Simulation summary

GaAl3O6 [R-3], R-3 order with 50% unlike pairs by MACE-MPA-0+D3(BJ) (machine-learned potential) → energy relative to the R3 ordering 3.478 meV atom⁻¹